{"formula": "AgInGeTe₄", "sg": "I4̄", "case": "n-type conduction", "xc": "HSE06+SOC", "Seebeck coefficient at 900 K and a carrier concentration of 1e+18 cm⁻³ [μV K⁻¹]": -642, "Seebeck coefficient at 900 K and a carrier concentration of 1e+19 cm⁻³ [μV K⁻¹]": -459, "Seebeck coefficient at 900 K and a carrier concentration of 1e+20 cm⁻³ [μV K⁻¹]": -271, "Seebeck coefficient at 900 K and a carrier concentration of 1e+21 cm⁻³ [μV K⁻¹]": -115}
{"formula": "Na₂MgB₄N₄H₂₀", "sg": "I4₁/a", "case": "n-type conduction", "xc": "r2SCAN+SOC", "Seebeck coefficient at 900 K and a carrier concentration of 1e+18 cm⁻³ [μV K⁻¹]": -659, "Seebeck coefficient at 900 K and a carrier concentration of 1e+19 cm⁻³ [μV K⁻¹]": -461, "Seebeck coefficient at 900 K and a carrier concentration of 1e+20 cm⁻³ [μV K⁻¹]": -265, "Seebeck coefficient at 900 K and a carrier concentration of 1e+21 cm⁻³ [μV K⁻¹]": -83}
{"formula": "K₄BeAs₂", "sg": "R3̄m", "case": "p-type conduction", "xc": "HSE06+SOC", "remark": "The holes are so heavy that they may hop rather than move in bands, which the calculation assumes", "Seebeck coefficient at 900 K and a carrier concentration of 1e+18 cm⁻³ [μV K⁻¹]": 820, "Seebeck coefficient at 900 K and a carrier concentration of 1e+19 cm⁻³ [μV K⁻¹]": 627, "Seebeck coefficient at 900 K and a carrier concentration of 1e+20 cm⁻³ [μV K⁻¹]": 428, "Seebeck coefficient at 900 K and a carrier concentration of 1e+21 cm⁻³ [μV K⁻¹]": 225}
{"formula": "BaCN₂", "sg": "R3̄c", "case": "n-type conduction", "xc": "r2SCAN+SOC", "Seebeck coefficient at 900 K and a carrier concentration of 1e+18 cm⁻³ [μV K⁻¹]": -610, "Seebeck coefficient at 900 K and a carrier concentration of 1e+19 cm⁻³ [μV K⁻¹]": -412, "Seebeck coefficient at 900 K and a carrier concentration of 1e+20 cm⁻³ [μV K⁻¹]": -220, "Seebeck coefficient at 900 K and a carrier concentration of 1e+21 cm⁻³ [μV K⁻¹]": -57}